Formula	Case	Functional	Remark	min. Ru-Al bond distance [angstrom]	Longest Ru–Al bond length [angstrom]	Shortest Ru–Ru bond length [angstrom]	Ru-Ru bond length (max) [angstrom]	Shortest surface–adsorbate Ru–C distance [angstrom]	d<sub>max</sub>(Ru–C) to the adsorbate [angstrom]
bare RuAl(110)	surface Ru atom (bonded to 6 Al and 4 Ru, and to 3 C of the adsorbate; 0.2 Å above the adsorbate-free surface's top heavy atom) beside reacted MgCp2 (split into C5H5Mg (on Al and Ru) and C5H5 (on Ru)), coverage 1.00 per nm²	r²SCAN+rVV10	other products may be lower	2.58	2.70	2.96	3.10	2.12	2.34